At the r²SCAN level, a vacancy on the Si site near the SiO2-on-4H-SiC(11-20) interface (0.7 Å into 4H-SiC from interface 1, site bonded to 3 C + 1 O) (remark: one site in one model; one charge is only metastable; a lower electronic state wasn't relaxed; not converged with the cell's size; the same calculation in HSE06 missed its lab check) shows a transition level above valence band of 4H-SiC (-3/-4) of 3.18 eV.